First-principles data

Calculations on GaZrSbO6 (space group P42nm) with r²SCAN (remark: signs depend on the cell's orientation) yield a lattice contribution to the linear electro-optic coefficient r33 of -0.67 pm/V, a lattice contribution to the linear electro-optic coefficient r13 of 0.03 pm/V and a lattice contribution to the linear electro-optic coefficient r51 of -0.06 pm/V.